Calculated properties

HSE06 hybrid DFT gives Zn on Si's site in 3C-SiC (space group F-43m) (3C polytype, charge +1, spin 3/2, about Td symmetry, nucleus: Si with 4 C at 1.88 to 1.89 Å, 3.46 Å from the atom with the most spin, mean of 12 alike) a net spin on the atom (in its Voronoi cell) of -0.001 electrons, a net s spin on the atom (in its PAW sphere) of -0.001 electrons, a net p spin on the atom (in its PAW sphere) of -0.001 electrons and a net d spin on the atom (in its PAW sphere) of 0.001 electrons. DFT (PBEsol) gives N diffusion along the Σ11 symmetric tilt grain boundary of fcc Ag with boundary plane (113) and tilt axis [1-10] (remark: the same calculation in r2SCAN missed its lab check) an energy of the substitutional N above the most stable state of N there of 0.80 eV and an energy of the interstitial N above the most stable state of N there of 0.00 eV. CCSD(T)//ωB97X-D3(BJ) gives the gas-phase dissociative ionization e⁻ + GeCl2(NEtMe) → GeCl(NEtMe)⁺ + Cl + 2 e⁻ (remark: not checked against measurements) a thermochemical threshold energy at 0 K of 10.33 eV. r²SCAN ΔSCF on r²SCAN+rVV10 geometries gives an N atom (bonded to 2 C and Si, and to Ga of the surface) of intact adsorbed SiMe3(NMe2) on bare β-Ga2O3(010) (coverage 0.73 per nm²) (remark: not checked against measurements; the surface is metastable, as it has a lower form) a core-level N 1s binding-energy shift (relative to N bonded to 2 C and Si in gaseous SiMe3(NMe2)) of 1.86 eV, an initial-state part of the N 1s shift (relative to N bonded to 2 C and Si in gaseous SiMe3(NMe2)) of 3.35 eV and a final-state (screening) part of the N 1s shift (relative to N bonded to 2 C and Si in gaseous SiMe3(NMe2)) of -1.49 eV. r²SCAN on r²SCAN+rVV10 geometries predicts that a free-standing (101) film of 5 cation layers cut from tetragonal (P42/nmc) Hf0.5Zr0.5O2 (indexed on a 3.6 × 3.6 × 5.2 Å cell, Hf and Zr in alternate planes, with 1 × (3 O replaced by 2 N) on each face per 45 Å² cell) (remark: not checked against measurements; the bare film is only metastable; it may have no barrier to the lower form; only metastable) has an energy change from the bare film (per 3 O replaced by 2 N, taking up NH3 and giving off H2O, negative if favorable) of 4.960 eV. r²SCAN on HSE06 geometries predicts that the germanium-carbon pair (Ge_Zr–C_O) in m-O2Zr (charge +1, spin 1/2, on the O site with 4 Zr at a mean 2.21 Å, about C1 symmetry, nucleus: Zr with 7 O at 2.01 to 2.43 Å, 3.39 Å from the atom with the most spin) (remark: this charge is never the stable one; the isotropic part is numerically unsure by about 3 MHz; the isotropic part lacks core polarization; in a test radical the isotropic part was over 25% off the all-electron value) has an isotropic ⁹¹Zr hyperfine coupling a of -5.85 MHz. PBEsol on r²SCAN geometries gives Rh solute in NiSi (space group Pnma) (chemical-potential range limited by precipitation of the pure elements or by vacancies forming spontaneously, without other compounds as competing phases) (remark: the same calculation in r2SCAN missed its lab check; may not be converged with the cell's size; this route is in doubt) an equilibrium activation energy of diffusion by Si vacancies, from its most stable site (Ni-rich) of 2.64 eV and an equilibrium activation energy of diffusion by Si vacancies, from its most stable site (Si-rich) of 6.18 eV. r²SCAN molecular dynamics gives one impact of a neutral 50 eV Ar atom on clean (0001) face of α-Al2O3 (incident along the normal, aimed at a point 0.1 Å from the highest Al atom, on a line that passes 0.10 Å from Al at the top and 1.61 Å from O 0.1 Å below the top, slab at 0 K, depths below the host's highest atom, negative above it) (remark: one trajectory, not a mean) a kinetic energy of the projectile (at 52.3 fs) of 0.97 eV, a kinetic energy of the projectile (at 75.3 fs) of 2.21 eV, a kinetic energy of the projectile (at 94.5 fs) of 2.46 eV, a kinetic energy of the projectile (at 112.3 fs) of 2.51 eV and a kinetic energy of the projectile (at 129.6 fs) of 2.48 eV. HSE06 on r²SCAN geometries gives AlAs (space group F-43m) doped with 3.4×10²⁰ cm⁻³ Se occupying 1.56% of the As sublattice (regularly spaced neutral dopants, constrained to the pristine r2SCAN cell, no SO coupling) (remark: not checked against measurements) a Fermi level above the conduction band edge (undoped host with as many electrons in rigid bands) of 0.224 eV and a density of states at the Fermi level (undoped host with as many electrons in rigid bands) of 2.5e+21 per eV per cm³. r2SCAN meta-GGA gives copper diffusing interstitially in RhSi (space group Pnma) (cell setting with b < a < c) a Bader charge of Cu (in the lowest state) of -0.51 e, a magnetic moment of Cu (in the lowest state) of 0 μB, a relaxation volume (in the lowest state) of 13.0 Å³, a shortest Cu-Si distance (in the lowest state) of 2.14 Å and a shortest Cu-Rh distance (in the lowest state) of 2.47 Å. RPBE//rev-vdW-DF2 gives the reaction RuF5* → RuF4* + F* on Ru(0001) precovered with 9.8 O per nm² (1.02 nm² cell) (remark: it binds differently on the clean surface) an energy of the transition state less that on the clean surface, both relative to the gas of 3.41 eV. r²SCAN+rVV10 predicts that the etch step SOCl2(g) → Cl (on 1 Ga) + SOCl (on 1 As) (SOCl2 breaking its S-Cl bond) on bare GaAs(110) (1.35 nm² cell) (remark: its k-points omit Γ, so the gap may be too wide) has a highest occupied level of the slab (before the step, relative to vacuum) of -5.54 eV and a lowest unoccupied level of the slab (before the step, relative to vacuum) of -3.86 eV. r2SCAN meta-GGA predicts that the (011) twin boundary in monoclinic HfO2 with Al substituted on a Hf site (Hf-site substitutional, d = 3.3 Å from the boundary plane, q = -1, 1 solute per 1.13 nm² of boundary area) (remark: not checked against measurements; no finite-size charge correction; the two grains differ in potential) has a segregation energy from a substitutional site in bulk HfO2 (negative if bound) of -0.62 eV. DD-RSH-CAM gives fluorine at an interstitial site (F_i) in B1 PbSe (remark: a lower state may be missing; this method missed its lab check) a highest stable charge of 0.00 e and a lowest stable charge of -1 e. rev-vdW-DF2 predicts that the band of the antisymmetric C-H stretch of CH3 bonded to Si (6 modes per cell) at the reacting site before the step O-SiMe3* + ZnEt2 → O-ZnEt* + SiMe3Et (earlier: SiMe3(NMe2) binds at O-H and loses NMe2 as HNMe2) on alpha-cristobalite SiO2 (101) surface carrying 4.9 × 10¹⁴ single silanols/cm² (1.6 nm² supercell) has a mean length of the stretching bonds of 1.103 Å. HSE06 on r²SCAN geometries predicts that Mg-doped 3C-SiC (F-43m) with 3.12% of the C sites substituted (1.5×10²¹ cm⁻³) (neutral dopant in a 3m configuration, repeated periodically, cell clamped at the dopant-free r2SCAN lattice, SO coupling ignored) (remark: not checked against measurements; another form is close in energy, and other methods may prefer it) has a band velocity relative to the undoped band's (corrected for the array's band folding, valence band, at the level that one hole per dopant would reach) of 0.93, a spectral weight kept by the unfolded band (valence band, at the level that one hole per dopant would reach) of 72 %, a share of the band on Mg (valence band, at the level that one hole per dopant would reach) of 0.2 % and a share of the band on the replaced atom before doping (valence band, at the level that one hole per dopant would reach) of 2.3 %. r2SCAN meta-GGA predicts that Al3Ta (space group I4/mmm) (tI8 D0₂₂, shear loading on (110) toward [1-10], all other stresses relaxed) (remark: not checked against measurements; in r2SCAN an instability sets in before the peak) has an engineering shear strain at the peak stress of 18.8 %. binary-encounter-Bethe (BEB) theory on G0W0 levels//ωB97X-D3(BJ) predicts that gaseous Rh(Me-amd)(C2H4) (name: (N,N'-dimethylacetamidinato)(ethylene)rhodium) (remark: not checked against measurements) has a total electron-impact ionization cross section at 8 eV of 0.442 Å², a total electron-impact ionization cross section at 10 eV of 1.96 Å², a total electron-impact ionization cross section at 12 eV of 3.82 Å², a total electron-impact ionization cross section at 15 eV of 7.18 Å², a total electron-impact ionization cross section at 20 eV of 13.6 Å² and a total electron-impact ionization cross section at 30 eV of 22.5 Å². RPBE on r²SCAN geometries gives one impact of a neutral 5 eV F atom on free-standing single-layer hexagonal BN (incident along the normal, on a line that passes 0.71 Å from B at the top and 0.73 Å from N at the top, slab at 0 K, at the moment of the greatest force on the projectile) (remark: not checked against measurements; one trajectory, not a mean) a potential energy (relative to the slab at rest and the projectile far away) of 2.69 eV. optB88-vdW//rev-vdW-DF2 gives MoNBr3* → MoBr3* + N* on the Mo/N-terminated β-Mo2N(001) surface (remark: the same calculation in rev-vdW-DF2 missed its lab check; the barrier may be far too high, as the path may not begin at the reactant's lowest pose; a reactant or product has no intact minimum; further bonds break past the saddle) an activation barrier from the adsorbed reactant of 1.27 eV. r²SCAN+rVV10 with HSE06 band edges predicts that tungsten on the bismuth site (W_Bi) in α-Bi2Te3 (remark: this method missed its lab check) has a lowest stable charge of 0.00 e. rev-vdW-DF2 gives a monolayer of BN atop a polar Ga2Se3 monolayer isostructural with α-In2Se3 (√7×√7 on √3×√3 cells, rotated by 11°, the polar layer strained to fit, the polar layer's dipole towards BN, which lies on its fourfold side) (remark: not checked against measurements; sensitive to the choice of valence shells) an interlayer binding energy of 14.77 meV/Å² and an interlayer spacing between the facing atomic planes of 3.470 Å. harmonic transition-state theory on r²SCAN+rVV10//rev-vdW-DF2 predicts that the elementary reaction Ir(acac)3(ads) + O(ads) → Ir(CH3C(O)CHC(CH2)O)(acac)2(ads) + OH(ads) on the Ir(100) surface (acac: acetylacetonate) (remark: the same calculation in rev-vdW-DF2 missed its lab check on barriers; the barrier may be too low, as DFT didn't follow the whole path) has a log10 of the forward rate constant in s⁻¹ (200 °C, per site at unit coverages) of 4.8, a log10 of the forward rate constant in s⁻¹ (300 °C, per site at unit coverages) of 6.1, a log10 of the forward rate constant in s⁻¹ (400 °C, per site at unit coverages) of 7.0 and a log10 of the backward rate constant in s⁻¹ (300 °C, per site at unit coverages) of -10.8. harmonic transition-state theory on rev-vdW-DF2 predicts that HCOOH* → COOH* + H* on Mo(110) already carrying 2.7 × 10¹⁴ N(CH3)2/cm² (1.12 nm² surface supercell) (remark: this method missed its lab check on clean surfaces' barriers; any barrier to entering the layer is left out) has a log10 of the reaction probability per collision from the gas (300 °C, if the layer doesn't block it) of 0.0. PBEsol ΔSCF on r²SCAN+rVV10 geometries predicts that a surface N atom (bonded to 2 Si, and to Si of the adsorbate; level with the adsorbate-free surface's top heavy atom) beside reacted SiMe3Cl (split into C3H9Si (on N) and Cl (on Si)) on clean (10-10) surface of β-Si3N4 (coverage = 0.76/nm2) (remark: its lab check passed, but had no case like this; other products may be lower) has a core-level N 1s binding energy (from the vacuum level of the adsorbate-free surface, calibrated to one measured line) of 403.07 eV and a core-level N 1s binding-energy shift (relative to the substrate's own line) of -0.59 eV. PBEsol ΔSCF on HSE06 geometries gives an O atom (bonded to 1 H at 1.03 Å and 2 Si at 1.72 to 1.74 Å; bonded to the added H; 3.4 Å into the amorphous SiO2 from the interface) at interstitial H (charge +1; 4.1 Å into the amorphous SiO2 from the interface) in a stack of amorphous SiO2 on amorphous InGaZnO4 (remark: atoms' shifts narrowly missed their lab check; one small model of the interface) a core-level O 1s binding-energy shift (relative to the same atom without the defect) of 2.98 eV, an initial-state part of the O 1s shift (relative to the same atom without the defect) of 2.93 eV and a final-state (screening) part of the O 1s shift (relative to the same atom without the defect) of 0.05 eV. harmonic transition-state theory on r²SCAN+rVV10//rev-vdW-DF2 predicts that the reaction Ta((CH3)3CN)(N(CH3)2)3(NH2)* → Ta((CH3)3CN)(N(CH3)2)2(NH2)* + N(CH3)2* on N-terminated ε-TaN(10-11) (remark: the same calculation in rev-vdW-DF2 missed its lab check on barriers) has a log10 of the backward rate constant in s⁻¹ (300 °C, per site at unit coverages) of -12.0. LAK on r²SCAN geometries gives an O atom (neighbours Ga at 1.85 Å (which has 4 O), In at 2.09 Å (5 O), In at 2.21 Å (5 O); 2.16 Å from the defect) at an O vacancy (charge +1; the missing O was bonded to 1 In and 2 Ga; nearest metals Ga at 1.8 Å, In at 2.0 Å, Ga at 2.2 Å, Zn at 3.0 Å and In at 3.2 Å) in amorphous In-Ga-Zn oxide (In:Ga:Zn = 2:3:1) (remark: not checked against measurements; a learned potential made the glass; this form is never the stable one in HSE06) an isotropic ¹⁷O hyperfine coupling of -54.5 MHz, a principal ¹⁷O hyperfine value (smallest in size) of -42.7 MHz, a principal ¹⁷O hyperfine value (middle in size) of -43.0 MHz and a principal ¹⁷O hyperfine value (largest in size) of -77.7 MHz. TASK on r²SCAN geometries predicts that α-Ga2O3 (R-3c) with Si on 3.12% of the Ga sites (1.3×10²¹ cm⁻³) (periodic array of neutral dopants, at the undoped r2SCAN lattice, no spin-orbit coupling) (remark: not checked against measurements) has a Fermi level above the conduction band edge (undoped host with as many electrons in rigid bands) of 1.208 eV and a density of states at the Fermi level (undoped host with as many electrons in rigid bands) of 2e+21 per eV per cm³. rev-vdW-DF2 gives an ordered monolayer of the silanetriol C18H40O3Si (O-H* + R-Si(OH)3 → O-Si(OH)2R* + H2O, R = octadecyl) on Si(111), with one OH on each top Si atom (areal density 3.91 nm⁻², 2-molecule supercell) (remark: the silanes aren't cross-linked) a number of gauche bonds in the tails of 0 per cell, a mean number of bonds to the surface of 1 per molecule and a mean bond length from the molecule's Si to the surface's O of 1.65 Å. r2SCAN meta-GGA gives an O atom (neighbours In at 2.03 Å (which has 5 O), In at 2.12 Å (5 O), In at 2.16 Å (5 O); 2.71 Å from the defect) at an O vacancy holding one H (charge +1; as H on metal; the missing O was bonded to 3 In; nearest metals In at 2.1 Å, In at 2.3 Å, In at 2.5 Å, In at 3.1 Å and In at 3.2 Å) in amorphous mixed oxide of indium, gallium and zinc in the atomic proportions 4:1:1 (remark: such values missed their lab check; a learned potential made the glass) a quadrupole coupling C_Q of ¹⁷O of 5.28 MHz and a field-gradient asymmetry η of 0.42. r2SCAN meta-GGA predicts that an In atom (bonded to 5 O; to 6 O without the defect; 2.28 Å from the defect) at an O vacancy (charge +2; the missing O was bonded to 1 In and 2 Ga; nearest metals In at 2.3 Å, Ga at 2.5 Å, Ga at 2.9 Å, Ga at 3.1 Å and Ga at 3.3 Å) in amorphous In-Ga mixed oxide with a molar In-to-Ga ratio of 1:5 (remark: such values missed their lab check, which had only other elements; a learned potential made the glass; includes a lasting rearrangement of the glass) has a quadrupole coupling C_Q of ¹¹⁵In of -193 MHz and a field-gradient asymmetry η of 0.46.